Simulation summary

r2SCAN+rVV10 gives VHfF₈ (space group No. 66) a shear modulus of elasticity of 23 GPa and an E-modulus of 59 GPa.
r2SCAN+rVV10 gives LiCaCoO₆H₆ (space group No. 163) a D_calc of 2.90 g/cm^3, an energy relative to the most stable decomposition products of 28 meV/atom and a cohesive energy of the solid of 4.22 eV/atom.
DD-r2SCANH with spin-orbit coupling predicts that K2HgO2 (space group I4/mmm) has a theoretical band gap Eg of 4.91 eV.
HSE06 gives Al₃GaTe₆ (space group No. 1) a theoretical band gap Eg of 1.85 eV.
r²SCAN gives UMgBa₂O₆ (space group No. 225) a D_calc of 7.12 g/cm^3 and a cohesive energy of the solid of 6.14 eV/atom.
r2SCAN+rVV10 predicts that Ac₃Fr₂SbPo₄ (space group No. 166) has an E_form of -1.49 eV/atom.
r²SCAN gives KCrO2 (space group R-3m) a D_calc of 4.28 g/cm^3, an energy relative to the most stable decomposition products of -52 meV/atom and a cohesive energy of the solid of 4.65 eV/atom.
r2SCAN+rVV10 predicts that PBrCl₈ (space group No. 8) has a D_calc of 2.38 g/cm^3, an energy relative to the most stable decomposition products of 73 meV/atom and a cohesive energy of the solid of 2.06 eV/atom.
r2SCAN+rVV10 gives SrSbAs (space group No. 11) a D_calc of 5.51 g/cm^3, an energy relative to the most stable decomposition products of -3 meV/atom, a cohesive energy of the solid of 3.49 eV/atom and a N(EF) of 0.27 per eV per atom.
HSE06 predicts that Th₂O₂NH (space group No. 115) has a theoretical Eg (direct) of 4.17 eV.
r2SCAN+U gives AgMnF5 (space group P-1) a D_calc of 4.42 g/cm^3 and a N(EF) of 0.21 per eV per atom.
As measured, Fe2O3 (R-3c) has a band gap of 2.1 eV (300 K). r²SCAN predicts that α-Fe₂O₃ (space group No. 167) has a theoretical band gap Eg of 1.51 eV.
HSE06 predicts that NaAlSe2 (space group I-42d) has a theoretical Eg (direct) of 3.68 eV.
r²SCAN gives K2SO4 (space group P63mc) a magnetic moment of 0.00 Bohr magnetons per atom.
r²SCAN predicts that Al₃InAs₄ (space group No. 121) has a cell volume per atom of 24.1 Å³/atom.
r²SCAN predicts that OsCoSbO₆ (space group No. 102) has a cell volume per atom of 10.9 Å³/atom.